With r2SCAN meta-GGA, we obtain for Tl$_2$PbBi (P4/mmm, no. 123) an average volume per atom of 31.1 Å³/atom.

With r2SCAN+rVV10, we obtain for Ca$_2$LaN (P4/nmm, no. 129) an average volume per atom of 28.9 Å³/atom.

Calculations on PtICl (P-1) with r2SCAN meta-GGA yield an average volume per atom of 31.2 Å³/atom.

Calculations on Rb4AuS (P4/nmm) with r2SCAN+rVV10 yield an average volume per atom of 57.2 Å³/atom.

With r2SCAN meta-GGA, we obtain for HgPb$_4$ (R-3m, no. 166) an average volume per atom of 30.0 Å³/atom.

Calculations on Ag$_2$BeGeS$_4$ (I-42m, no. 121) with HSE06 hybrid DFT yield an average volume per atom of 19.9 Å³/atom.

Calculations on WRh$_2$ (Pnma, no. 62) with r2SCAN meta-GGA yield an average volume per atom of 14.3 Å³/atom.

Calculations on Sc5Se6 (C2/m) with r2SCAN meta-GGA yield an average volume per atom of 21.9 Å³/atom.

With r2SCAN meta-GGA, we obtain for La$_2$SiN$_3$ (Cmce, no. 64) an average volume per atom of 15.0 Å³/atom.

With r2SCAN meta-GGA, we obtain for Zr$_2$Ge$_3$ (Immm, no. 71) an average volume per atom of 18.8 Å³/atom.

Calculations on AgZn$_2$O(BO$_3$) (P1, no. 1) with r2SCAN+rVV10 yield an average volume per atom of 13.7 Å³/atom.

With r2SCAN meta-GGA, we obtain for K$_3$AlO$_3$ (C2/m, no. 12) an average volume per atom of 17.1 Å³/atom.

Calculations on CdIn$_4$Bi$_4$S (R3m, no. 160) with r2SCAN+rVV10 yield an average volume per atom of 35.3 Å³/atom.

With r2SCAN meta-GGA, we obtain for WPt$_8$ (I4/mmm, no. 139) an average volume per atom of 15.3 Å³/atom.

With r2SCAN+rVV10, we obtain for Sr$_2$Au$_3$Sn$_5$ (Cmc2$_1$, no. 36) an average volume per atom of 24.9 Å³/atom.

Calculations on Pb$_{15}$Zr$_{16}$RuO$_{48}$ (P1, no. 1) with r2SCAN meta-GGA yield an average volume per atom of 14.6 Å³/atom.

Calculations on Ag4Ta7SbF48 (P1) with r2SCAN+D4 yield an average volume per atom of 14.4 Å³/atom.

Calculations on In$_{24}$As$_7$PO$_{56}$ (C2, no. 5) with r2SCAN meta-GGA yield an average volume per atom of 11.3 Å³/atom.

With r2SCAN meta-GGA, we obtain for Ag$_3$SnTe$_3$ (R-3, no. 148) an average volume per atom of 27.7 Å³/atom.

Calculations on Ca$_3$Pt$_2$Zn$_2$P$_4$ (P-3m1, no. 164) with r2SCAN meta-GGA yield an average volume per atom of 19.6 Å³/atom.

With r2SCAN meta-GGA, we obtain for RhHf$_7$Zr$_8$O$_{32}$ (P1, no. 1) an average volume per atom of 11.3 Å³/atom.

With r2SCAN meta-GGA, we obtain for Ta6Ga5 (P63/mmc) an average volume per atom of 16.9 Å³/atom.

With r2SCAN meta-GGA, we obtain for CeMgN$_2$ (R-3m, no. 166) an average volume per atom of 13.6 Å³/atom.

With r2SCAN meta-GGA, we obtain for DyPdGe (Imm2) an average volume per atom of 19.3 Å³/atom.